Calculated properties

Q: What does RPBE+D3 give for SnSiO4 in C2?
A: The CBM effective mass is 0.65 m_0.

Task: estimate the GGA-PBEsol result for ordered Sc0.5In0.5N in R-3m, #166.
Answer: directional harmonic mean hole mass ⟨1/m_h*⟩⁻¹ 0.400 m_0, polycrystalline shear modulus in the Voigt-Reuss-Hill approximation 112.5 GPa, polycrystalline Young's modulus (Hill) 284.5 GPa, elastic modulus C11 391.6 GPa and elastic modulus C12 117.5 GPa